First-principles data

r²SCAN+rVV10 predicts that Na2TeI2Cl4 (space group Pnnm) has a computed EP at the smallest direct gap of 6.41 eV.